Computed values

Compound & Space group & Case & Functional & Remark & Result \\
\hline
orthorhombic SrRhZn & Pnma, #62 & (010) surface, t_film = 9.0 Å & optB88-vdW & doubtful: it includes the strain energy of another functional's geometry & surface energy 0.96 J/m2 \\
cubic Ti2NbIn & Fm-3m, #225 & manganese dopant on a titanium site, site fraction 1/16 & PBEsol & - & density of states within about 0.4 eV of the Fermi level 0.958 states/eV per atom; spin polarisation near the Fermi level 1.77 %; net spin moment of the cell 2.139 μB; largest spin moment on one atom 2.352 μB \\
hexagonal CaAu2In & P63/mmc, #194 & (10-10) surface, t_film = 4.1 Å & optB88-vdW & - & calculated band gap 0.00 eV \\
tetragonal ScHfZr2 & P4/mmm, #123 & yttrium dopant on a hafnium site, site fraction 1/8 & r2SCAN & - & density of states within about 0.4 eV of the Fermi level 1.339 states/eV per atom \\